[r2SCAN+rVV10] amorphous Si₃N₄ surface with 4.3 NH₂ nm⁻² and 4.3 NH nm⁻², (3-aminopropyl)triethoxysilane adsorbed, 1.16 nm² of surface per supercell (remark: not checked against measurements; crowded by its periodic images; one patch of a glass that a learned potential made; the slab has a lower form): molecular E_ads, negative for exothermic adsorption = -1.37 eV
[r2SCAN+rVV10] amorphous SiO₂ with 4.1 OH/nm², tetrakis(dimethylamido)titanium adsorbed, 1.45 nm² of surface per supercell (remark: not checked against measurements; one patch of a glass that a learned potential made; the slab has a lower form): molecular E_ads, negative for exothermic adsorption = -1.29 eV
[rev-vdW-DF2//r2SCAN+rVV10] amorphous HfO2 with 6.7 OH per nm², (cyclopentadienyl)tris(dimethylamido)hafnium adsorbed on a full inhibitor layer of butanoic acid (bound by nPrCOOH + OH* → C4H7O2* + H2O; 5.0 per nm²), less one molecule per cell,, 1.19 nm² cell (remark: not checked against measurements; one patch of a glass that a learned potential made): molecular E_ads, negative for exothermic adsorption = -0.81 eV
[rev-vdW-DF2//r2SCAN+rVV10] clean W(110), HfI4 adsorbed on a full inhibitor layer of bis(dimethylamino)dimethylsilane (bound by SiMe2(NMe2)2 → SiC4H12N* + C2H6N*; 1.3 per nm²), 1.48 nm² of surface per supercell (remark: not checked against measurements; it binds more strongly between the inhibitors): molecular E_ads, negative for exothermic adsorption = -0.50 eV